Within harmonic transition-state theory on r2SCAN+rVV10//rev-vdW-DF2, the reaction N₂H₄* + CH₃O* → CH₃OH* + NH₂NH* on the Hf/N-terminated HfN(100) surface (remark: the same calculation in rev-vdW-DF2 missed its lab check on barriers) is found to have a log10 of the reverse rate constant in s⁻¹ at 300 °C, per site at unit coverages of 12.2.
the surface reaction Si₃H₈* + F* → SiH₃SiH₂SiH₂* + HF* on an Si/Ti-terminated C54-TiSi₂(131) slab in the a < b < c axis setting was studied in harmonic transition-state theory on r2SCAN+rVV10//rev-vdW-DF2 (remark: the same calculation in rev-vdW-DF2 missed its lab check on barriers; a bond is so stretched that an adsorbate may be little more than its pieces; only an estimate, as no saddle converged; further bonds break past the saddle), where its log10 of the reverse rate constant in s⁻¹ at 300 °C, per site at unit coverages equals 2.6.
the reaction Al(CH3)3* → Al(CH3)2* + CH3* on Al-terminated RuAl(100) precovered with 2.5 acac per nm² (1.61 nm² cell, acac: acetylacetonate) was studied in harmonic transition-state theory on optB88-vdW//rev-vdW-DF2 (remark: the same calculation in rev-vdW-DF2 missed its lab check on clean surfaces' barriers), where its log10 of the reverse rate constant in s⁻¹ at 300 °C, per site at unit coverages equals 1.7.
the reaction SiHCl3* → SiHCl2* + Cl* on Ni/Si-terminated NiSi(111) precovered with 1.9 acac per nm² (1.54 nm² cell, acac: acetylacetonate) was studied in harmonic transition-state theory on RPBE//rev-vdW-DF2 (remark: the path may rise further; only an estimate, as no saddle converged), where its log10 of the reverse rate constant in s⁻¹ at 300 °C, per site at unit coverages equals -3.2 and its base-10 logarithm of the reaction probability per incident gas molecule at 300 °C, if not blocked by the layer equals -15.4.
Within harmonic transition-state theory on r2SCAN+rVV10//rev-vdW-DF2, the decomposition of Si₃H₈* to SiH₃SiH₂* + SiH₃* on amidinate-covered Co/Si-terminated CoSi(100) at 1.3 iPr-amd/nm² (1.56 nm² cell, iPr-amd: N,N'-diisopropylacetamidinate) (remark: the same calculation in rev-vdW-DF2 missed its lab check on clean surfaces' barriers; the slab's lower magnetic state isn't used) is found to have a log10 of the reverse rate constant in s⁻¹ at 300 °C, per site at unit coverages of 0.7 and a base-10 logarithm of the reaction probability per incident gas molecule at 300 °C, if not blocked by the layer of 0.0.
*Mo(NH₃)P(PF₃)₂ → *MoP(PF₃)₂ + *NH₃ on β-Mo₂N(001) (Mo/N-terminated) was studied in harmonic transition-state theory on RPBE//rev-vdW-DF2 (remark: the program warned about an electronic state), where its log10 of the reverse rate constant in s⁻¹ at 300 °C, per site at unit coverages equals 5.1.
Within harmonic transition-state theory on RPBE//rev-vdW-DF2, H₂O* → OH* + H* on Mo(321) already carrying 3.0 × 10¹⁴ (CH₃)₃CN/cm² (A = 1.67 nm²) (remark: the layer has a lower arrangement that the search missed; counts from the reactant's rearranged layer; the top may be too high, as its layer is in a higher form than the reactant's; the search may have missed a lower arrangement of the layer) is found to have a log10 of the reverse rate constant in s⁻¹ at 300 °C, per site at unit coverages of -7.1.
Within harmonic transition-state theory on optB88-vdW//rev-vdW-DF2, the reaction TaCp(CO)3* → TaCp(CO)2* + CO* on N-terminated ε-TaN(10-11) (remark: the same calculation in rev-vdW-DF2 missed its lab check on barriers; a pose with a barely broken bond is lower; the saddle has no imaginary mode on a rigid slab; an earlier saddle may be higher) is found to have a log10 of the reverse rate constant in s⁻¹ at 300 °C, per site at unit coverages of 7.8.
the reaction Ru(PhEt)(chd)* → Ru(cyclo[C(CHCH3)CHCHCHCHCH])(chd)* + H* on Ru(0001) (PhEt: ethylbenzene, chd: 1,3-cyclohexadiene) was studied in harmonic transition-state theory on r2SCAN+rVV10//rev-vdW-DF2 (remark: the same calculation in rev-vdW-DF2 missed its lab check on barriers; an adsorbate's ring lies on the surface, and has nearly left its metal), where its log10 of the reverse rate constant in s⁻¹ at 300 °C, per site at unit coverages equals -14.8.
the reaction AlI3* + NiCl2* → AlClI3* + NiCl* on Al-terminated NiAl(100) was studied in harmonic transition-state theory on RPBE//rev-vdW-DF2 (remark: an adsorbate has partly split; close to its periodic image, so may depend on the cell's size; further bonds break past the saddle), where its log10 of the reverse rate constant in s⁻¹ at 300 °C, per site at unit coverages equals 4.2.
the surface reaction between RhCl(CO)₂* and AlH₃* giving AlH₃Cl* and Rh(CO)₂* on rhodium (111) was studied in harmonic transition-state theory on RPBE//rev-vdW-DF2 (remark: a ligand is bound by another atom than usual), where its log10 of the reverse rate constant in s⁻¹ at 300 °C, per site at unit coverages equals -4.7.
Within harmonic transition-state theory on r2SCAN+rVV10//rev-vdW-DF2, the surface reaction MoOCl₄* + SiCl₃* ⟶ MoOCl₃* + SiCl₄* on the Si-terminated Mo₅Si₃(110) slab (remark: the same calculation in rev-vdW-DF2 missed its lab check on barriers; a bond is so stretched that an adsorbate may be little more than its pieces; the barrier may be too low, as DFT didn't follow the whole path; a much lower path may exist) is found to have a log10 of the reverse rate constant in s⁻¹ at 300 °C, per site at unit coverages of 1.6.
Within harmonic transition-state theory on optB88-vdW//rev-vdW-DF2, the reaction Si2H6* → 2 SiH3* on Si-terminated IrSi(011) (axes b < a < c) precovered with 2.5 CH2CHCH2 per nm² (1.57 nm² cell) (remark: the same calculation in rev-vdW-DF2 missed its lab check on clean surfaces' barriers; the path may rise further; only an estimate, as no saddle converged) is found to have a log10 of the reverse rate constant in s⁻¹ at 300 °C, per site at unit coverages of -12.8.
dissociation of adsorbed SiH₂Cl₂ into adsorbed SiHCl₂ and adsorbed H on Ni-terminated δ-Ni₂Si(100), axes ordered b < a < c, at a CO precoverage of 5.7 nm⁻² (A = 1.05 nm²) was studied in harmonic transition-state theory on RPBE//rev-vdW-DF2 (remark: the layer rearranges into a higher form than its reference, and a lower one may exist), where its log10 of the reverse rate constant in s⁻¹ at 300 °C, per site at unit coverages equals 12.8 and its base-10 logarithm of the reaction probability per incident gas molecule at 300 °C, if not blocked by the layer equals -3.6.
Within harmonic transition-state theory on r2SCAN+rVV10//rev-vdW-DF2, the reaction Co(tmeda)(CH3)Cl* → Co(tmeda)Cl* + CH3* on Co(0001) (tmeda: tetramethylethylenediamine) (remark: the same calculation in rev-vdW-DF2 missed its lab check on barriers; a pose with a barely broken bond is lower; only an estimate, as no saddle converged) is found to have a log10 of the reverse rate constant in s⁻¹ at 300 °C, per site at unit coverages of 2.7.
I transfer to the surface (SiH₂I₂* → SiH₂I* + I*) on the Si-terminated NbSi₂(101̄2) slab with a preadsorbed Nb layer of 16.9 atoms nm⁻² (A = 1.53 nm²) was studied in harmonic transition-state theory on optB88-vdW//rev-vdW-DF2 (remark: the same calculation in rev-vdW-DF2 missed its lab check on clean surfaces' barriers; the surface itself rearranges; the layer rearranges into a lower form than its reference; an adsorbed state may be short-lived; the layer has a lower arrangement that the search missed; the layer is metastable; no saddle, as the path falls straight to the products; may be too fast, as any rise to the separated fragments isn't counted; a reactant or product has no intact minimum; further bonds break past the saddle), where its log10 of the reverse rate constant in s⁻¹ at 300 °C, per site at unit coverages equals -16.9.
Within harmonic transition-state theory on RPBE//rev-vdW-DF2, the reaction HCl* → Cl* + H* on Al/Co-terminated CoAl(110) precovered with 7.7 Cl per nm² (A = 0.91 nm²) (remark: the saddle is mainly another motion than the bond's breaking) is found to have a log10 of the reverse rate constant in s⁻¹ at 300 °C, per site at unit coverages of 2.8.
Within harmonic transition-state theory on optB88-vdW//rev-vdW-DF2, H transfer to the surface (SiH₂Cl₂* → SiHCl₂* + H*) on the Si-terminated NiSi₂(111) slab with a preadsorbed Ni layer of 15.6 atoms nm⁻² (A = 1.15 nm²) (remark: the same calculation in rev-vdW-DF2 missed its lab check on clean surfaces' barriers) is found to have a log10 of the reverse rate constant in s⁻¹ at 300 °C, per site at unit coverages of 13.1 and a log10 of the reaction probability per gas-surface collision at 300 °C of 0.0.
the Cl-elimination step SiCl₃N(C(CH₃)(NCH₃))(CH₃)(ad) → SiCl₂N(C(CH₃)(NCH₃))(CH₃)(ad) + Cl(ad) on the Co/Si termination of CoSi₂(110) was studied in harmonic transition-state theory on r2SCAN+rVV10//rev-vdW-DF2 (remark: the same calculation in rev-vdW-DF2 missed its lab check on barriers; the saddle is mainly another motion than the bond's breaking), where its log10 of the reverse rate constant in s⁻¹ at 300 °C, per site at unit coverages equals -5.8 and its log10 of the reaction probability per gas-surface collision at 300 °C equals -3.2.
Within harmonic transition-state theory on RPBE//rev-vdW-DF2, the reaction SiBrI* → SiBr* + I* on Sc/Si-terminated ScSi(010) (axes c < a < b) (remark: an adsorbate has partly split; no saddle was found on the path; further bonds break past the saddle) is found to have a log10 of the reverse rate constant in s⁻¹ at 300 °C, per site at unit coverages of -0.9.
Within harmonic transition-state theory on r2SCAN+rVV10//rev-vdW-DF2, the dissociation of adsorbed Ni(PF₃)₃ into adsorbed Ni(PF₃)₂ and PF₃ on the Al-terminated Ni₂Al₃(101̄1) surface (remark: the same calculation in rev-vdW-DF2 missed its lab check on barriers; an adsorbate has partly split; no saddle was found on the path) is found to have a log10 of the reverse rate constant in s⁻¹ at 300 °C, per site at unit coverages of -5.2.
AlH(CH₃)₂* → AlH(CH₃)* + CH₃* on the (111) face of Al₃Sc, Al/Sc-terminated, with 8.6 CH₃ nm⁻² preadsorbed (A = 1.16 nm²) was studied in harmonic transition-state theory on r2SCAN+rVV10//rev-vdW-DF2 (remark: the same calculation in rev-vdW-DF2 missed its lab check on clean surfaces' barriers; the layer rearranges into a higher form than its reference, and a lower one may exist), where its log10 of the reverse rate constant in s⁻¹ at 300 °C, per site at unit coverages equals 8.9.
Within harmonic transition-state theory on optB88-vdW//rev-vdW-DF2, SiBr₃N(CH₃)₂(ads) → SiBr₂N(CH₃)₂(ads) + Br(ads) on tetragonal MoSi₂(110) (Mo/Si termination) (remark: the same calculation in rev-vdW-DF2 missed its lab check on barriers; further bonds break past the saddle) is found to have a log10 of the reverse rate constant in s⁻¹ at 300 °C, per site at unit coverages of 5.6 and a log10 of the reaction probability per gas-surface collision at 300 °C of 0.0.
Within harmonic transition-state theory on rev-vdW-DF2, the HF* → F* + H* step on Al-terminated Al₃Ti(110) carrying a preadsorbed fluorine density of 15.0 per nm² (A = 1.4 nm²) (remark: this method missed its lab check on clean surfaces' barriers; the surface itself rearranges; the layer rearranges into a higher form than its reference, and a lower one may exist; an adsorbed state may be short-lived; the layer has a lower arrangement that the search missed; the barrier may be too high, as the path starts above the reactants' lowest state; counts from the reactant's rearranged layer; the top may be too high, as its layer is in a higher form than the reactant's; may include a further rebuilding of the surface; a lower path, on which other bonds change too, may exist; the saddle is mainly another motion than the bond's breaking) is found to have a log10 of the reverse rate constant in s⁻¹ at 300 °C, per site at unit coverages of -15.5.